SG4 gives ZrTa3Si3Ge (space group Pm) a calculated band gap of 0.00 eV.
DFT-HSE06 predicts that Al1 Mg2 Y3 (space group P-3m1) (lattice fixed to that of Mg2Y3In) has a calculated band gap of 0.00 eV.